DFT results

r2SCAN run on Ge2 Mg1 Rh1 Sr1 [I-4m2, tetragonal] finished: permittivity at 633 nm (ε1) = 3.5, permittivity at 633 nm (ε2) = 9.7
r2SCAN run on Mg4 Sr1 Zn1 [Pmma, orthorhombic] finished: interband ε2 (3 eV) = 5.3, interband ε2 (5 eV) = 1.6